Calculated properties

Task: estimate the SevenNet-0 (machine-learned potential) result for PbSi₅ (No. 156) (remark: doubtful: it relaxed to a cell whose proportions differ from the given one's by over 8%).
Answer: formation energy 0.26 eV/atom

Task: estimate the PBEsol result for α-Ga₄GeO₈ (No. 12) ((010) biaxial strain, ε = -2%).
Answer: longest distance from Ga to its first shell of neighbours 2.043 Å and strain normal to the (010) plane 1.321 %